{"compound": "CdNi5", "space_group": "P-62m", "method": "LDA", "magnetic moment [μB/atom]": 0.35}